| formula | case | theory | remark | formation energy of the initial state from the neutral site and gas-phase HCl [eV] | energy of the final state with respect to the neutral site plus free HCl [eV] |
|---|---|---|---|---|---|
| unbroken, regular In-O bond in the vicinity of the a-SiO2-on-a-InGaZnO4 interface (model no. 2) | 0.4 Å into the amorphous SiO2 from interface 1, total charge 0, reaction: among the atoms of In-O + HCl, a step that breaks In-O, In-O and In-O and forms In-O, In-O, In-Cl and Zn-O | RPBE | one path at one site in one model; an end point may not be fully relaxed; may include a change elsewhere in the stack; not checked against measurements | 1.96 | 1.82 |